## Mo2IrSi3 in P4/mmm, tetragonal, +3% biaxial strain in (110), no Poisson relaxation
r²SCAN results
average nearest-neighbor distance ⟨d_NN⟩: 2.610 Å
shortest Ir nearest-neighbour distance: 2.648 Å
d_max from Ir to its first coordination shell: 2.700 Å

## Hg2SeTe in Pmm2, orthorhombic, constrained to the Cd2SeTe lattice
r²SCAN results
average nearest-neighbor distance ⟨d_NN⟩: 2.728 Å
average distance from the Hg site to its 4 nearest neighbors: 2.749 Å

## B2 CoHf in Pm-3m, cubic, constrained to the CoIn lattice
r²SCAN results
average nearest-neighbor distance ⟨d_NN⟩: 2.692 Å
average distance from the Hf site to its 8 nearest neighbors: 2.692 Å

## Zr3Ga in Pmmn, on the lattice of Ti3Ga
r²SCAN results
average nearest-neighbor distance ⟨d_NN⟩: 2.735 Å
average distance from the Zr site to its 12 nearest neighbors: 2.855 Å

## Pt2Zn2Si in P-3m1, trigonal, constrained to the Pt2Zn2Ge lattice
r²SCAN results
average nearest-neighbor distance ⟨d_NN⟩: 2.547 Å
average distance from the Si site to its 6 nearest neighbors: 2.524 Å

## LuBrI2 in P2_1/m, monoclinic, +1.5% biaxial strain in (010), no Poisson relaxation
r2SCAN+D3(BJ) results
average nearest-neighbor distance ⟨d_NN⟩: 2.937 Å
shortest I nearest-neighbour distance: 2.995 Å
d_max from I to its first coordination shell: 3.030 Å

## RbClF2 in R-3m, rhombohedral, constrained to the KClF2 lattice
r²SCAN results
average nearest-neighbor distance ⟨d_NN⟩: 2.061 Å
average distance from the Rb site to its 6 nearest neighbors: 2.679 Å

## VWS4 in Amm2, orthorhombic, constrained to the NbWS4 lattice
r2SCAN+D3(BJ) results
average nearest-neighbor distance ⟨d_NN⟩: 2.397 Å
average distance from the V site to its 6 nearest neighbors: 2.377 Å

## CuAuCdGeTe4 in I-4, tetragonal, constrained to the CuAuCdSiTe4 lattice
r²SCAN results
average nearest-neighbor distance ⟨d_NN⟩: 2.608 Å
average distance from the Ge site to its 4 nearest neighbors: 2.626 Å

## Ta3NbCo4Ge4 in P-43m, cubic, uniaxial [110] strain of +1%, laterally clamped
HSE06 results
average nearest-neighbor distance ⟨d_NN⟩: 2.445 Å
shortest Ta nearest-neighbour distance: 2.445 Å
d_max from Ta to its first coordination shell: 2.459 Å

## AgHg2ScSe4 in I-42m, tetragonal, constrained to the AgHg2AlSe4 lattice
r²SCAN results
average nearest-neighbor distance ⟨d_NN⟩: 2.571 Å
average distance from the Sc site to its 4 nearest neighbors: 2.542 Å

## AgPO3 in C2/m, monoclinic, constrained to the AgAsO3 lattice
r²SCAN results
average nearest-neighbor distance ⟨d_NN⟩: 1.882 Å
average distance from the P site to its 6 nearest neighbors: 1.794 Å

## CdSnSiO5 in C2/c, -2.4% uniaxial strain along [001], other dimensions held
r²SCAN results
average nearest-neighbor distance ⟨d_NN⟩: 1.776 Å
shortest Cd nearest-neighbour distance: 2.130 Å
d_max from Cd to its first coordination shell: 2.452 Å

## Ga2B4N3P3 in C222, on the lattice of Al2B4N3P3
r²SCAN results
average nearest-neighbor distance ⟨d_NN⟩: 1.762 Å
average distance from the Ga site to its 2 nearest neighbors: 2.045 Å

## Zr2PdAl3 in R-3m, rhombohedral, uniaxial [1-100] strain of +3%, laterally clamped
r²SCAN results
average nearest-neighbor distance ⟨d_NN⟩: 2.763 Å
shortest Al nearest-neighbour distance: 2.615 Å
d_max from Al to its first coordination shell: 2.733 Å

## ZrAu2In in Pmmm, orthorhombic, constrained to the ZrIr2In lattice
r²SCAN results
average nearest-neighbor distance ⟨d_NN⟩: 2.833 Å
average distance from the Au site to its 12 nearest neighbors: 2.919 Å